Calculated properties

DD-PBE0 predicts that an interstitial H2O (molecular or as 2 OH) in low-density amorphous InGaZnO4 (ρ = 5.24 g/cm³) (at a site beside a void where it rests at charge 0 as two hydroxyls, with O bonded to Ga at 1.97 Å, Zn at 2.06 Å, In at 2.42 Å, and O bonded to Ga at 1.96 Å, Ga at 1.98 Å, Fermi level at the conduction band minimum, against water vapour) (remark: a learned potential made the glass; not checked against measurements, and a related check on crystals missed; without dispersion; one site in one model) has a formation energy in charge state 0 of -1.20 eV.
HISS predicts that a C vacancy near the interface of SiO2 on 4H-SiC(11-20) (2.2 Å into the 4H-SiC from interface 2, at a site bonded to 4 Si, Fermi level at the VBM of 4H-SiC, against graphite) (remark: one site in one model; the defect moves or rebonds away from this site; a charge may be bound only by the small cell; not checked against measurements) has a defect formation energy in charge state -1 of 6.17 eV.
r2SCAN meta-GGA predicts that N on O's site in amorphous In2O3 (at an O site originally bonded to In at 2.09 Å, In at 2.14 Å, In at 2.17 Å, Fermi level at the conduction band minimum, against ½N2 and ½O2) (remark: a learned potential made the glass; not checked against measurements, and a related check on crystals missed; one site in one model) has a formation energy in charge state +1 of 4.05 eV and a formation energy in charge state -1 of 4.54 eV.
r²SCAN+rVV10//rev-vdW-DF2 predicts that CH3CHCH3/Al3Ti(110) (Al-terminated) (remark: the same calculation in rev-vdW-DF2 missed its lab check) has a formation energy w.r.t. CH4(g) + H2(g) of 2.03 eV.
optB88-vdW//rev-vdW-DF2 gives Al centre with 2 N(CH3)2 groups adsorbed at the Al/Ir-terminated (110) face of IrAl (remark: the same calculation in rev-vdW-DF2 missed its lab check) a formation energy referenced to solid Al and gas-phase CH4, NH3 and H2 of 0.15 eV.
RPBE//rev-vdW-DF2 gives CH3CH(CH)NCH on the Al/Co-terminated (110) surface of CoAl (remark: the same calculation in rev-vdW-DF2 missed its lab check) a formation energy w.r.t. CH4(g) + NH3(g) + H2(g) of 5.56 eV.
optB88-vdW//rev-vdW-DF2 gives CCHCH2CO adsorbed on the Ru(0001) surface (remark: the same calculation in rev-vdW-DF2 missed its lab check) a formation energy w.r.t. CH4(g) + H2O(g) + H2(g) of 3.48 eV.
HSE06 hybrid DFT predicts that interstitial H near the interface of Al2O3 on As-terminated In0.5Ga0.5As(001) (5.0 Å into the amorphous Al2O3 from interface 1, the upper As-terminated (001) face of In0.5Ga0.5As against Al2O3, bonded to 1 O at charge +1, bonded to 2 Al at charge -1, Fermi level at the VBM of In0.5Ga0.5As, against H2 molecules) (remark: one site in one model; its depth differs with its charge; not checked against measurements) has a defect formation energy in charge state -1 of 0.54 eV.